First-principles data

Task: estimate the PBEsol + Boltzmann transport with a constant mean free path result for LaRhIn5 (P4/mmm) (r2SCAN structure) (remark: the same calculation in r2SCAN missed its lab check).
Answer: apparent carrier density from the size of the mean Hall coefficient at 295 K 7.33 ×10²² cm⁻³ and Hall mobility at 295 K per nm of mean free path 0.490 cm²/(V s)

Q: What does PBEsol on HSE06 geometries give for a N–Si defect pair (N_O–Si_In) in c-indium oxide (charge +1, spin 1/2, on the In site with 6 O at a mean 2.19 Å, about C1 symmetry, nucleus: In with 1 N at 2.08 Å and 5 O at 2.16 to 2.48 Å, 2.08 Å from the atom with the most spin) (remark: this charge is never the stable one)?
A: The quadrupole coupling eQVzz/h of ¹¹⁵In is -270 MHz and the net spin on the atom (in its Voronoi cell) is -0.008 electrons.

Task: estimate the r²SCAN + SOC + Boltzmann transport with a constant mean free path result for IrTe2 (iridium ditelluride) (C2/m, no. 12) (r²SCAN geometry, b < c < a setting) (remark: not checked against measurements).
Answer: transverse orbital magnetoresistance Δρ/ρ (averaged over three axes, with field times mean free path at 100 T nm) 0.87 %, transverse orbital magnetoresistance Δρ/ρ (averaged over three axes, with field times mean free path at 1000 T nm) 33 %, longitudinal orbital magnetoresistance Δρ/ρ (averaged over three axes, with field times mean free path at 100 T nm) 0.66 % and longitudinal orbital magnetoresistance Δρ/ρ (averaged over three axes, with field times mean free path at 1000 T nm) 24 %

Task: estimate the scalar-relativistic r²SCAN result for a pair of neutral Ca and Sr atoms in vacuum (most stable electronic state found).
Answer: highest occupied orbital energy (0.25 Å apart) -3.16 eV, highest occupied orbital energy (0.3 Å apart) -3.56 eV, highest occupied orbital energy (0.35 Å apart) -3.65 eV, highest occupied orbital energy (0.4 Å apart) -3.48 eV, highest occupied orbital energy (0.45 Å apart) -3.40 eV and highest occupied orbital energy (0.5 Å apart) -3.38 eV

Q: What does RPBE//r²SCAN+rVV10 give for the removal of one surface atom as CuCl(g) on initially bare Cu(111), after adsorbing 6.1 Cl per nm² (0.66 nm² cell) (remark: not checked against measurements; an upper bound)?
A: The removal energy (at the easiest site found, with any ligands taken from the surface) is 2.65 eV.

Q: What does r²SCAN+rVV10 give for a 6-atom cluster of silver on an α-cristobalite SiO2(101) slab terminated with 4.9 single silanols nm⁻² (lowest-energy structure found, unreacted with the surface) (remark: this method missed its lab check)?
A: The binding energy per atom against isolated adatoms (positive if bound) is 1.41 eV, the energy to detach one atom as an isolated adatom is 2.18 eV, the energy per atom relative to the bulk metal is 1.35 eV, the binding energy per atom against free atoms (positive if bound) is 1.82 eV, the energy to split into adsorbed clusters of 4 and 2 atoms is 1.81 eV and the energy to split into adsorbed clusters of 3 and 3 atoms is 2.74 eV.

Task: estimate the r²SCAN+rVV10 result for Hf0.5Zr0.5O2:B (Pca2₁, 6.25% cation-site substitution, 1.56% of O sites vacant for charge balance) (σ = 0, Hf15Zr15B2O63 SQS (one configuration), monodomain, direction 1 = longest axis, direction 3 = +P defined from the fluorite structure).
Answer: clamped-ion piezoelectric constant e33 0.57 C/m², internal-strain part of the piezoelectric constant e33 -1.78 C/m² and clamped-ion elastic constant C33 453 GPa

Q: What does r2SCAN give for a substitutional Zn impurity at the B site in zinc blende boron nitride (charge -1, atom: B with 4 N at 1.50 to 1.59 Å, 2.6 Å from the defect)?
A: The Bader charge of B (ground state) is 2.23 e and the change in the Bader charge of B (from the perfect crystal) is 0.00 e.

Q: What does RPBE-D3//r²SCAN+rVV10 give for ReF6 adsorbate on a hydroxylated α-Al2O3(0001) surface with a bridging OH coverage of 15.3 per nm² (coverage 0.73 × 10¹⁴ cm⁻², molecular state) (remark: not checked against measurements; a bond of the surface opens)?
A: The adsorption energy (negative if bound) is -0.69 eV.

Q: What does harmonic transition-state theory on rev-vdW-DF2 give for the reaction Ir(CF3C(O)CC(CF3)O)(CO)2* → Ir(CO)2* + CF3C(O)CC(CF3)O* on Ir(211) (remark: this method missed its lab check on barriers)?
A: The log10 of the forward rate constant in s⁻¹ (200 °C) is 11.0, the log10 of the forward rate constant in s⁻¹ (300 °C) is 11.3, the log10 of the forward rate constant in s⁻¹ (400 °C) is 11.5 and the log10 of the backward rate constant in s⁻¹ (300 °C, per site at unit coverages) is 3.1.

Q: What does PBE0-D3(BJ)//ωB97X-D3(BJ) give for the gas-phase dissociative ionization e⁻ + InMe2Et → InMeEt + CH3⁺ + 2 e⁻ (remark: not checked against measurements)?
A: The thermochemical threshold energy at 0 K is 12.57 eV.

Q: What does r2SCAN give for a Zn atom (bonded to 4 O; 3.93 Å from the defect) at an O vacancy (charge 0; the missing O was bonded to 2 In and 2 Zn; nearest metals Zn at 1.7 Å, In at 1.7 Å, In at 2.3 Å, Zn at 3.0 Å and Ga at 3.5 Å) in amorphous In-Ga-Zn oxide (In:Ga:Zn = 1:1:2) (remark: not checked against measurements; a learned potential made the glass; the structure isn't a minimum in HSE06; with the core hole its sign may differ)?
A: The initial-state Zn 1s binding-energy shift (relative to its element's mean in the defect-free film) is 0.28 eV and the initial-state Zn 1s binding-energy shift (relative to the same atom without the defect) is -0.08 eV.